LuYO3 (R32), biaxially strained by +2% in the (11-20) plane, cell otherwise fixed by DFT (PBE) => E_strained − E_unstrained 10.20 meV/atom, direction-averaged in-plane stress σ_ip (positive for tension) 5.809 GPa
ZnCdS2 (P3m1), biaxially strained by -4.5% in the (0001) plane, cell otherwise fixed by DFT (r2SCAN) => E_strained − E_unstrained 45.56 meV/atom, direction-averaged in-plane stress σ_ip (positive for tension) -7.937 GPa
DyCr2C2 (C2/c) by DFT (PBE) (remark: 4f levels left out) => calculated lowest unoccupied minus highest occupied band energy on the Brillouin-zone sampling grid (can exceed the band gap, 0 if smaller than 0.1 eV) 0.00 eV
B4N3As (P3m1) by DFT (PBEsol) => volume per atom 7.5 A^3/atom
ZnCd2MgO4 (P3m1), biaxially strained by -1.5% in the (11-20) plane, cell otherwise fixed by AM05 => m_h* (harmonic average over directions) 0.349 m_e
HfRuV2S8 (P2/m) by DFT (LDA) => formation energy -0.98 eV per atom
antiperovskite RhFe3N, (001) plane strained biaxially by +1% by DFT (LDA) => density of states within about 0.2 eV of the Fermi energy 1.132 states/eV per atom, near-E_F spin polarization -21.97 %, largest local magnetic moment (spin contribution) 2.435 Bohr magnetons
In2GaAlO4 (P-31m), -1% biaxial strain in the (0001) plane by PET-OMAD-S (machine-learned potential) => volume per atom 12.1 A^3/atom
Mg3S2Te (P3m1) by DFT (LDA) (remark: without LO-TO splitting) => highest Γ-point phonon frequency 379 cm^-1
GaY3O6 (R3) by DFT (PBEsol) => theoretical density 5.548 g cm⁻³, average nearest-neighbor distance ⟨d_NN⟩ 2.087 Å, unit-cell parameter a 5.573 Å, lattice constant c 14.44 Å, average distance from the Ga site to its 6 nearest neighbors 2.043 Å
HfZrO4 (hafnium zirconate) (Cmmm), biaxially strained by -3% in the (001) plane, cell otherwise fixed by DFT (PBEsol) => E_strained − E_unstrained 36.14 meV/atom, direction-averaged in-plane stress σ_ip (positive for tension) -15.98 GPa
Sc2O3 (scandium sesquioxide) (R-3c) by DFT (PBE) => theoretical density 3.853 g cm⁻³, average nearest-neighbor distance ⟨d_NN⟩ 2.074 Å, unit-cell parameter a 5.361 Å, lattice constant c 14.33 Å, average distance from the Sc site to its 6 nearest neighbors 2.143 Å [experiment: Sc2O3 (cubic, Ia-3): density 3.864 g/cm³ (298 K)]
Pb5C3Ge2 (P3m1), 4.5 GPa by rev-vdW-DF2 => density of states within about 0.2 eV of the Fermi energy 0.287 states/eV per atom
ZrBr (R-3m), on the lattice of ZrCl by optB88-vdW => mean magnitude of the group velocity on the Fermi surface 1.724 10⁵ m/s
CuGaSe2 (P4/mmm), +1.5% uniaxial strain along [001] by DFT (PBE) => density of states within about 0.2 eV of the Fermi energy 0.409 states/eV per atom, mean magnitude of the group velocity on the Fermi surface 7.434 10⁵ m/s
Na6MnAs4 (P63mc) by DFT (PBE) => formation energy -0.34 eV per atom
Ti2AlS4 (Fd-3m), at 9 GPa by DFT (PBE) => density of states within about 0.4 eV of the Fermi energy 0.631 states/eV per atom
H2CdO2 (Cm), +2% uniaxial strain along [100] by DFT (PBEsol) => E_strained − E_unstrained 0.472 meV/atom, σ (uniaxial, tension positive) 0.837 GPa
AuCl (aurous chloride) (P6_3mc) by DFT (PBEsol) => theoretical density 8.950 g cm⁻³, unit-cell parameter a 3.494 Å, lattice constant c 8.159 Å, average distance from the Au site to its 4 nearest neighbors 2.590 Å [experiment: AuCl (orthorhombic): density 7.6 g/cm³ (298 K)]
SnMgCSe (R3m), -1.6% [11-20] uniaxial strain by RPBE => calculated VBM–CBM gap 0.00 eV
Al3Pt2 (P-3m1) by CHGNet 0.3.0 (machine-learned potential) (remark: without LO-TO splitting) => highest Γ-point phonon frequency 282 cm^-1
AlB2N3 (Cmc2_1) by DFT (r2SCAN) => calculated VBM–CBM gap 4.76 eV
AlPO4 (aluminium orthophosphate) (I-4), (001) plane strained biaxially by +2% by DFT (r2SCAN) => E_strained − E_unstrained 1.320 meV/atom, direction-averaged in-plane stress σ_ip (positive for tension) 0.682 GPa
CoIrAl2 (Fm-3m), on the lattice of LiIrAl2 by DFT (PBE) => density of states within about 0.2 eV of the Fermi energy 0.414 states/eV per atom, mean magnitude of the group velocity on the Fermi surface 3.938 10⁵ m/s, near-E_F spin polarization 48.10 %, largest local magnetic moment (spin contribution) 0.312 Bohr magnetons, direction-averaged ω_p 4.253 eV, ρ_0λ averaged over transport directions 16.30 10⁻¹⁶ Ω m²
Sn2Cs2Cl3Br3 (P4mm), +0.8% [100] uniaxial strain by SevenNet-l3i5 (machine-learned potential) => E_strained − E_unstrained 0.303 meV/atom, σ (uniaxial, tension positive) 0.314 GPa
NbTaO5 (Pmn2_1), (001) plane strained biaxially by +1.5% by DFT (PBEsol) => m_h* (harmonic average over directions) 2.083 m_e, E_strained − E_unstrained 5.579 meV/atom, direction-averaged in-plane stress σ_ip (positive for tension) 4.175 GPa
Ti2SnTeS2Se3, freestanding sheet by DFT (r2SCAN) (remark: doubtful) => E_vac − E_F 5.56 eV
GaIn3N4 (P3m1) by DFT (r2SCAN) => bulk modulus 149 GPa
RbYAl8 (C2/m) by PET-OMat-S (machine-learned potential) => volume per atom 22.0 A^3/atom
Zn2SO (Cm), +1.5% shear strain between [001] and [100] by WC => m_h* (harmonic average over directions) 0.430 m_e
In3ScN4 (Cm) by PET-MAD-S 1.6 (machine-learned potential) => formation energy -0.56 eV per atom
GaAl3O6 (R-3) by DFT (PBEsol) (remark: doubtful: it includes the strain energy of another functional's geometry) => formation energy -2.77 eV per atom